compound & space group & case & method & remark & result \\
\hline
uncovered rutile SnO$_2$(110) slab & - & band of the antisymmetric Sn-O stretch of O bonded to Hf and three Sn (the lower in wavenumber of 2 such; one mode per cell) at the reacting site after the step HfCl4 → HfCl3* + Cl*, slab model with a cell area of 1.3 nm² & rev-vdW-DF2 & not checked against measurements; the product may have lower forms; less sure, as it couples to atoms that were held & IR band intensity per simulation cell (electric field along the surface normal) 0.0 km/mol \\
AlSb (aluminum antimonide) & F$\bar{4}$3m, No. 216 & Mg substituting for Al at the Sb core of a 30° Shockley partial, Burgers vector 1/6⟨112⟩, line along ⟨110⟩, glide plane (111), core structure: glide set, with its core atoms paired along the line, one defect per 17.5 Å of line & HSE06 on r2SCAN geometries & not checked against measurements & most stable charge state at the dislocation core with the Fermi level at mid-gap -1 e; lowest-formation-energy charge state in the bulk crystal, E$_F$ at midgap -1 e \\
bare Ge(100), with buckled dimers (p(2×2)) & - & Cl atom (bonded to Ge of the surface) of reacted SiH3Cl (split into SiH3 (on Ge) and Cl (on Ge)), coverage 0.78 per nm² & HSE06 ΔSCF on r2SCAN+rVV10 geometries & not checked against measurements; other products may be lower & E$_B$(Cl 2p3/2) − E$_B$(Cl 2p3/2, Cl bonded to Si in SiH$_3$Cl gas) -3.19 eV \\
hydroxylated wurtzite ZnO(10-10), with 3.0 terminal OH, 3.0 bridging OH and 3.0 H2O per nm² & - & O atom (in C5HF6O2; bonded to C, and to Zn of the surface) of reacted hexafluoroacetylacetone (enol) (split into C5HF6O2 (on Zn) and H (on O)), coverage 0.75 per nm² & HSE06 ΔSCF on r2SCAN+rVV10 geometries & its lab check passed, but had no case like this; other products may be lower & O 1s core-level binding energy (CLBE, from the surface's pre-adsorption vacuum level, aligned to one measured peak) 536.62 eV; ΔE$_B$(O 1s) relative to the substrate line 1.67 eV \\
H-covered diamond(110) & - & neutral Si atom on C's site, 1.07 nm² cell & HSE06-D3(BJ)//r2SCAN+rVV10 & r2SCAN+rVV10 missed its lab check & surface segregation energy from the fifth atomic layer (negative if favorable) -1.87 eV; second-layer segregation energy relative to the fifth atomic layer (negative if favorable) -0.76 eV; E$_{seg}$ (atomic layer 5 → 3, negative if favorable) -0.18 eV; energy change on moving the substituent from the fifth atomic layer to the fourth (negative if favourable) -0.04 eV \\
perovskite BaTiO$_3$ with 1 Bi and 1 K for Ba per 8 formula units & - & most stable configuration found, fully relaxed, P4mm symmetry, pseudocubic a ≤ b ≤ c & DFT-LDA & not checked against measurements; functionals give different space groups & lattice constant a 3.907 Å; lattice parameter b 3.907 Å; lattice parameter c 4.004 Å; V$_f$.u. 61.12 Å3; mean interoctahedral B–X–B bond angle 171.5 ° \\
Sn interstitial in a-LaAlO$_3$ & - & net charge +3, Fermi energy at midgap, cell average over ground-state sites & r2SCAN meta-GGA & not checked against measurements; a learned potential made the glass & insertion energy relative to bulk Sn 1.82 eV; solution energy relative to a free tin atom -1.30 eV \\
reaction Ti(CH3)2Cp2* → Ti(cyclo[CCHCHCHCH])(CH3)2(Cp)* + H* on Si-terminated C54-TiSi2(111) precovered with 8.8 Si per nm² & - & periodic surface cell of 1.82 square nanometres & r2SCAN+rVV10//rev-vdW-DF2 & the same calculation in rev-vdW-DF2 missed its lab check on clean surfaces' barriers; the search may have missed a lower arrangement of the layer; the clean surface was searched harder than the layer & E$_{TS}$(covered) − E$_{TS}$(clean), both relative to the gas phase -0.24 eV \\
SiO$_2$(101) surface in the α-cristobalite phase with a silanol number of 4.9 OH/nm² (single silanols) & - & etch step (*NH)SiF2(CH3) + H2O(g) → *NH2 + SiF2(CH3)(OH)(g) (H2O breaking the last Si-N back bond), lateral cell size: 1.63 nm² & RPBE//r2SCAN+rVV10 & not checked against measurements & initial-state adsorption energy E$_{ad}$ (negative for binding) -0.29 eV; reaction energy from separated reactants to separated products -0.47 eV; energy change on forming the adsorbed products from the separated reactants -0.38 eV; energy required to desorb the volatile reaction product -0.09 eV \\
amorphous gallium zinc oxide with an atomic Ga:Zn ratio of 1:2 & - & O atom (bonded to 1 Ga and 3 Zn; to 1 Ga and 2 Zn without the defect; 3.34 Å from the defect) at interstitial H (charge +1; as a hydroxyl; nearest metals Zn at 2.3 Å, Zn at 2.4 Å, Ga at 2.6 Å, Zn at 2.7 Å and Zn at 3.1 Å) & LAK on r2SCAN geometries & such values missed their lab check; a learned potential made the glass; includes a lasting rearrangement of the glass & C_Q(¹⁷O) 3.91 MHz \\
H/Si(110) (H-capped everywhere but the reacting site) & - & band of the Si-H stretch of SiH bonded to three Si (2 modes per cell) beside the reacting site before the step AsH3(g) → AsH2* + H* (at two bonded surface atoms (bare Ge and bare Ge)), slab model with a cell area of 1.3 nm² & DFT (PBEsol) & - & intensity-weighted mean harmonic frequency 2078 cm-1 \\
amorphous gallium zinc oxide with an atomic Ga:Zn ratio of 1:1 & - & Zn atom (bonded to 4 O; 2.22 Å from the defect) at interstitial H (charge +1; as a hydroxyl; nearest metals Zn at 2.2 Å, Ga at 2.3 Å, Zn at 2.4 Å, Zn at 2.6 Å and Ga at 2.6 Å) & HSE06 on r2SCAN geometries & such values missed their lab check; a learned potential made the glass; the sign means little, as η is near 1 & C_Q(⁶⁷Zn) 18.3 MHz \\
second TS in the oxidation of the Al-As linkage of the AlCl2(H2O)-AsH2 AlAs cluster by H2O2 in aqueous solution & - & 3 further explicit waters, etchant at 1 mol/L, multistep oxidation; at this point: Al-O forms & ωB97M-V/SMD//B3LYP-D4 & - & Wiberg bond order between the central Al and the leaving As 0.53; IAO charge on the central Al atom 1.07 e; IAO partial charge of the leaving arsenic atom 0.31 e; Al-O Wiberg bond order (forming bond) 0.09 \\
HfO2 & Pca21 & Ti on Hf's site next to interstitial H, in its lowest form at each charge & r2SCAN meta-GGA & the supercell may bias an open shell's anisotropy; not checked against measurements & minimum principal component of the elastic dipole tensor, charge state -2, Fermi level at the valence band maximum (positive for expansion) -2.3 eV; intermediate principal value of the elastic dipole tensor (positive = expansive) for charge state -2, Fermi level at the VBM 6.6 eV; maximum eigenvalue of the elastic dipole tensor P$_{ij}$ for q = -2 and E$_F$ = E$_{VBM}$ (positive = expansive) 10.1 eV \\
interstitial O near the interfaces of HfO$_2$ on an interfacial SiO$_2$ layer on Si(110) & - & 0.9 Å into the amorphous SiO2 from interface 3, the second interface of SiO2 with HfO2, bonded to 1 Hf + 1 O + 1 Si at charge 0, bonded to 1 Hf + 1 Si at charge -2 & HISS & one site in one model; shallow levels aren't counted; includes a wider rearrangement of the stack & equilibrium charge state at E$_F$ = E$_{VBM}$ of Si 0.00 e; thermodynamically stable charge state for E$_F$ at the Si CBM -2 e \\
Cl-for-O substitution in amorphous In-Zn oxide with 1 In to every 5 Zn & - & averaged over sites & r2SCAN meta-GGA & a learned potential made the glass; not checked against measurements; some sites trap no further electrons; some of its traps are shallow in r2SCAN, and may ionise in a larger cell & transition level ε(+1/-1) measured down from the CBM -1.37 eV \\